Computed values

We ran r2SCAN on Sc5FeCu4 (P4/mmm) and found that its average volume per atom is 17 Å^3/atom.
We ran r2SCAN on Sc8Ru2Pt (Imm2) and found that its mean imaginary dielectric constant ε₂ due to interband transitions at wavelengths of 800 to 2500 nm is 24.
When Bi4V2O11 (Cm) is calculated with r2SCAN, the dE_g/dP is -10.3 meV/GPa, the calculated change in band gap per unit volumetric strain is 0.39 eV, the calculated volume deformation potential of the minimum direct band gap is 0.44 eV and the bulk modulus B is 37.5 GPa.
When Tl2PaCl7 (C2/c) is calculated with r2SCAN+rVV10, the mean Tl Bader volume is 30.2 Å^3, the mean Pa Bader volume is 17.4 Å^3 and the mean Cl Bader volume is 27.9 Å^3.
When ordered Ti2Ga2.5Al0.5 (P4/m) is calculated with r2SCAN, the ratio of absorption cross-section to particle volume for a small sphere suspended in water at wavelengths of 400 to 700 nm is 13 μm²/μm³ and the ratio of absorption cross-section to particle volume for a small sphere suspended in water at wavelengths of 700 to 1350 nm is 5.3 μm²/μm³.
We ran r2SCAN+rVV10 on CsNaSe (P4/nmm) and found that its elastic tensor component C11 is 38.7 GPa, its elastic tensor component C12 is 8.6 GPa, its elastic tensor component C13 is 16.8 GPa, its elastic tensor component C33 is 32.1 GPa, its elastic tensor component C44 is 7.7 GPa and its elastic tensor component C66 is 16.2 GPa.
When Sr5Si4 (C2/m) is calculated with r2SCAN, the imaginary part of the dielectric constant due to interband transitions at 0.5 eV is 13, the imaginary part of the dielectric constant due to interband transitions at 0.75 eV is 8.7, the imaginary part of the dielectric constant due to interband transitions at 1 eV is 6.2, the imaginary part of the dielectric constant due to interband transitions at 1.25 eV is 8.5, the imaginary part of the dielectric constant due to interband transitions at 1.5 eV is 9.8 and the imaginary part of the dielectric constant due to interband transitions at 2 eV is 12.
When Ca3Mg2Al4 (C2/m) is calculated with r2SCAN, the ωp is 3.13 eV, the rms electron group velocity at EF is 5.29 ×10⁵ m/s, the ρλ is 28.5 ×10⁻¹⁶ Ω m², the lowest free-carrier plasma energy is 2.65 eV, the largest principal value of ωp is 3.57 eV and the resistivity × MFP along the best axis is 23.5 ×10⁻¹⁶ Ω m².